Computed values

According to r²SCAN, triclinic ordered Hf0.875Ti0.125O2 (#1) has a density of 9.78 g/cm³, an energy above competing phases of 38 meV/atom and a cohesive energy of 7.65 eV/atom.
According to r²SCAN+rVV10, hexagonal Sr3Zn10Zr4 (#187) (remark: the magnetic order is undecided) has a net magnetic moment of 0.04 μB per atom.
At the HSE06 level, LiNbO3-type zinc metastannate shows a net magnetic moment of 0.00 μB per atom.
According to r²SCAN, Nb5C4H (I4/m) has a net magnetic moment of 0.00 μB per atom.
At the r²SCAN level, trigonal C6Hf3Sb2Sc6 (#162) shows a net magnetic moment of 0.00 μB per atom.
At the r²SCAN level, H at an interstitial site in orthorhombic COs2SiU (#63) shows a binding energy of one added H atom of -0.58 eV, a volume that one added H atom takes up of 2.3 Å³ and a change of the cell's net moment with one H atom added of 0.04 μB.
According to r²SCAN, the (101) surface plane of orthorhombic AlGe2Si3Zr3 (#43) has a surface energy of 1.46 J/m².
At the HSE06 level, cubic Cs2Ge2Se5 (#215) shows a calculated band gap of 2.87 eV.
According to r²SCAN, rhombohedral Ni8Si13Zn3 (#148) has a bulk modulus of 163 GPa.
According to r²SCAN+rVV10, the (001) surface of Tl5Cu4Sc10S20 (Cmcm) has a surface energy of 0.60 J/m².
According to PBEsol, tetragonal HfMg5Na2Ru4Ta4 (#99) has a formation energy of -0.23 eV per atom.
According to r²SCAN, trigonal CoNiZn (#164) has a shear modulus of 73 GPa and a Young's modulus of 190 GPa.
At the r²SCAN level, tetragonal CuHZr (#129) shows a bulk modulus of 137 GPa.
According to r²SCAN+rVV10, La2InO2 (I4/mmm) (face: (0 0 1)) has a mean surface energy of the equilibrium shape of 0.86 J/m², a flatness of the equilibrium shape of 1.25, an elongation of the equilibrium shape of 1, a formation energy of a 5 nm particle of -2.517 eV per atom and a share of the equilibrium shape on {001} of 0.0 %.
At the r²SCAN+rVV10 level, BaLa4As4S (I4/mmm) shows a net magnetic moment of 0.00 μB per atom.
According to r²SCAN, the (111) surface of TiIrGe (F-43m) has a surface energy of 1.53 J/m².
At the r²SCAN level, the (001) surface of Li8Hf7N12 (C2/m) shows a surface energy of 0.50 J/m².
At the r²SCAN level, BaSrTi2O6 (I4mm) shows an energy of the cheapest swap of two unlike atoms of -0.14 eV.
At the the study of a defect (r²SCAN, against HSE06's band edges, with one trapped carrier's self-interaction removed) level, interstitial Cu in TiGe3O8 (P21/c) shows a defect's formation energy in mid-gap, under the growth that favours it of 2.19 eV and a mid-gap cost of interstitial Cu from its element of 2.19 eV.
At the the study of adsorption in HSE06+D4 (starting from r²SCAN's structures) level, the (110) surface of Zn3MoN4 (P-43m) (slab: large) shows an adsorption energy of H by HSE06+D4 of -0.32 eV.
At the G0W0@r²SCAN level, tetragonal HfMg2O4 (#91) shows a calculated band gap by G0W0 of 7.61 eV.
According to r²SCAN, tetragonal Ag9MgRu10Sc10Zr5 (#79) has a volume of 17.6 Å³ per atom.
At the r²SCAN level, a dilute Cu solute in Re6C2N (Cmcm) shows a heat of solution of Cu of 2.28 eV, a heat of solution of Cu at saturation of 2.62 eV, a change of volume by one atom of Cu of -0.9 Å³ and an excess of the heat at saturation over that from the element of 0.34 eV.
According to HSE06, tetragonal Au2SiTe4Zn (#82) has a calculated least direct gap of 0.64 eV, a calculated band gap with spin-orbit coupling of 0.45 eV, a density of 7.07 g/cm³ and an energy above competing phases of 36 meV/atom.